Simulation summary

- NaScO2 (I-42d): PET-OMat-S (machine-learned potential) lowest Γ-point phonon frequency excluding acoustic modes (imaginary reported as negative) 169.9 cm^-1
- rhombohedral ordered Ga0.5Al0.5SbS3 (No. 160): r2SCAN+D3(BJ) calculated density 4.148 g/cm³, mean nearest-neighbour distance 2.524 Å, lattice constant a 3.683 Å, lattice parameter c 54.46 Å, avg. NN distance at the Ga site (6 neighbors) 2.531 Å
- orthorhombic RhTe5 (rhodium telluride) (No. 65), at 1.5 GPa: r2SCAN+rVV10 lattice constant a 4.004 Å, unit cell dimension b 14.07 Å, lattice parameter c 5.888 Å, calculated density 7.417 g/cm³, mean nearest-neighbour distance 2.813 Å, avg. NN distance at the Rh site (6 neighbors) 2.751 Å
- TiWS2Te2 (P3m1): r²SCAN mean density of states in a window of roughly ±0.2 eV centred on EF 0.276 states/eV per atom
- rhombohedral NaAgGa2O4 (sodium silver gallium oxide) (No. 166), 1 + 1 superlattice: rMGGAC strong-absorption onset (α = 10 μm⁻¹) 3.483 eV, spectral reflectance at 589 nm 14.19 %, index of refraction at 589 nm 2.208, k at 589 nm 0.018, index of refraction at 193 nm 1.294, k at 193 nm 0.620
- monoclinic H4SnP2F2 (No. 12), -2% biaxial strain in the (001) plane: PET-OMAD-S+D3(BJ) (machine-learned potential) atomic volume 13.3 Å³ per atom
- tetragonal SrAgAl6 intermetallic (No. 123): r²SCAN mean density of states in a window of roughly ±0.2 eV centred on EF 0.269 states/eV per atom
- tetragonal YInSc2Te2 (yttrium indium scandium telluride) (No. 99), +1.6% biaxial strain in the (001) plane, other dimensions held: PBEsol lowest Γ-point phonon frequency excluding acoustic modes (imaginary reported as negative) 35.96 cm^-1
- monoclinic ordered Sr0.5Ba0.5O2 (No. 5), on the lattice of SrCaO4: r²SCAN ε(0) 10.9
- triclinic ordered AuSn0.75Ge0.25As (No. 1): B1WC calculated energy gap 0.50 eV
- rhombohedral Ba2PtAl2 intermetallic (No. 166): optB88-vdW mean density of states in a window of roughly ±0.2 eV centred on EF 1.001 states/eV per atom
- trigonal TiHfAu intermetallic (No. 164): vdW-DF-cx atomic volume 17.7 Å³ per atom